Simulation summary

When InSn (phase not stated) is measured, the band gap is 0 eV (a metal, no gap). Within PBEsol, InSn in P3m1 (superlattice period 2 + 2) is found to have a calculated energy gap of 0.00 eV.